Calculations on Ti₂Fe [I4/mmm, tetragonal] with HSE06 hybrid DFT yield a computed band gap of 0.00 eV.